Simulation summary

[HSE06 on r2SCAN geometries] amorphous In-Ga-Zn oxide (In:Ga:Zn = 1:2:1), O atom (bonded to 3 In and 1 Ga; 3.65 Å from the defect) at interstitial H (charge -1; as a hydroxyl; nearest metals In at 2.7 Å, In at 2.9 Å, Ga at 3.1 Å, Ga at 3.2 Å and In at 3.2 Å) (remark: such values missed their lab check; a learned potential made the glass; metals trap two of the electrons, and in HSE06 such forms are almost never as stable as charge +1; includes a lasting rearrangement of the glass): C_Q(¹⁷O) = -4.32 MHz
[r2SCAN on HSE06 geometries] AlN (aluminium nitride), nitrogen vacancy complexed with substitutional sulfur on the nitrogen site, charge +1, spin 1/2, about C1 symmetry, nucleus: N with 4 Al at 1.87 to 1.89 Å, 4.52 Å from the atom with the most spin (remark: in a test radical the isotropic part was over 25% off the all-electron value): a_iso(¹⁴N) = 20.8 MHz, ¹⁴N anisotropic hyperfine constant b (A∥ = a + 2b) = 2.42 MHz